DFT results

With TPSSh, we obtain for Sr$_{3}$CaAl$_{4}$O$_{10}$ (space group P1) a calculated VBM–CBM gap of 4.3 eV. Calculations on the (10$\bar{1}$0) surface plane of NiCu$_{5}$ (space group P$\bar{3}$m1) (thickness t = 4.3 Å) with r2SCAN yield a calculated VBM–CBM gap of 0.0 eV.